Calculated properties

Sn at the [1-10] Σ11 (113) symmetric tilt grain boundary in bcc Mo, solute concentration at the boundary of 1 atom/0.99 nm² / RPBE (remark: only its sign in r2SCAN was checked against measurements) / ΔW_sep per solute atom (Rice-Wang), solute at the most stable site of either fracture surface, negative for embrittlement: -1.44 eV